DFT results

Task: estimate the PBEsol result for NdPtSb [P6₃mc].
Answer: density 10.92 g/cm³ and states at Fermi level 0.24 per eV per atom

Task: estimate the r2SCAN result for EuSbO2I [Cmcm].
Answer: density 6.57 g/cm³, energy above competing phases 0 meV/atom and cohesive energy 4.35 eV/atom

Task: estimate the r2SCAN+rVV10 result for PtBiSb [P2₁3].
Answer: density 12.11 g/cm³, energy above competing phases 10 meV/atom, cohesive energy 4.21 eV/atom and states at Fermi level 0.17 per eV per atom

Task: estimate the r2SCAN+rVV10 result for CsAg2TaS4 [I-42m].
Answer: density 5.26 g/cm³, energy above competing phases 67 meV/atom and cohesive energy 4.31 eV/atom